DFT results

Q: What does optB88-vdW give for PtRhNiAl3 (space group P4mm)?
A: The density of states within about 0.4 eV of the Fermi energy is 0.393 states/eV per atom.